[DFT-LDA] Mo3NbS8 in Imm2, (010) plane strained biaxially by +2.4%, remaining dimensions unchanged: computed bandgap = 0.00 eV
[r²SCAN+D4] ThAu in Cmcm, +3% biaxial strain in the (001) plane, other dimensions held: computed bandgap = 0.00 eV
[PBEsol+SOC] L10 ZnPt, ε_biax = +1% in the (001) plane: computed bandgap = 0.00 eV
[GW (G0W0 from PBE)] InGa2AlP4 in Pm, +0.5% biaxial strain in the (010) plane: computed bandgap = 1.78 eV
[HSEsol] W2SSeTe2 in P3m1: computed bandgap = 0.64 eV
[DFT (PBEsol)] KScTi2O6 in P4/mmm: computed bandgap = 1.35 eV
[PBE0@PBE] ZB gallium(III) arsenide, ε_biax = -2% in the (001) plane: computed bandgap = 1.55 eV; vs experiment: unstrained GaAs (sphalerite, F-43m): band gap = 1.42 eV (298 K)
[HSE06@PBE] α-GeTe in R3m: computed bandgap = 0.65 eV; vs experiment: optical gap = 0.5 eV